DFT results

r2SCAN+rVV10 run on ordered W0.5Mo0.5TeSe [P3m1] finished: energy offset between the first and second valence bands = 0.16 eV